Computed values

HSEsol predicts that vanadium replacing Mo in a sheet of MgTeMoO6 (substitution level 1/4) has a calculated largest Eg near the Fermi energy of 2.897 eV, a calculated energy gap between occupied and unoccupied states of 0.520 eV, a net spin magnetic moment per cell of 1 μB and a maximum spin magnetic moment on a single atom of 0.480 μB.
HSEsol predicts that a sheet of ordered HfS1.5Se0.5 has a conduction band minimum below the vacuum level of 4.9 eV.
r2SCAN+SOC predicts that Pb replacing Co in CoAuO2 (P6_3/mmc) (doped with 12.5% lead) has a calculated largest Eg near the Fermi energy of 0.544 eV and a calculated energy gap between occupied and unoccupied states of 0.000 eV.
r2SCAN+rVV10 predicts that the (101) surface of Bi2Ti (I4/mcm) (slab thickness = 11.2 Å) has a density of electronic states g(E) within roughly 0.2 eV on either side of the Fermi level of 0.629 states/eV per atom.
DFT (PBEsol) gives Cs3Tl2GaO6 (C2/m) a me* of 0.28 m_e.
r2SCAN+D3(BJ) predicts that a neutral Ga vacancy (site 5 of 6) in Ga8N7P (Cm) (32-atom cell) (remark: doubtful: the moment doesn't fit the electron count, so bands are partly filled on this k-mesh) has a net spin magnetic moment per cell of 1.667 μB and a maximum spin magnetic moment on a single atom of 0.521 μB.
HSE06 hybrid DFT gives a neutral Se-on-Ge antisite (next to 4 S, 1 Se and 1 Te) in Ge6S3Se2Te (Cm) (36-atom cell, from the pure elements) (remark: doubtful: it includes the strain energy of another functional's geometry) a ΔEf of 1.2 eV.
HSE06 hybrid DFT gives a (100) film of Ga3ZnY (thickness: approx. 8 Å) a workfunction of 4.2 eV.
SCAN+rVV10 predicts that the (10-10) surface of Sn2Pd6Sc (P-62m) (slab thickness = 6.5 Å) (remark: doubtful) has a density of electronic states g(E) within roughly 0.2 eV on either side of the Fermi level of 0.351 states/eV per atom.
HSE06 hybrid DFT gives TiTe4 (P4/mcc) (remark: doubtful: it includes the strain energy of another functional's geometry) a formation enthalpy of -0.5 eV per atom.
HISS gives the (110) surface of Sc4ZrRu5 (P4/mmm) (9.0 Å film) a workfunction of 4.0 eV.
SevenNet-l3i5 (machine-learned potential) predicts that Sn4Zn4CaBa3 (C2/m) has a mean atomic volume of 31 Å³/atom.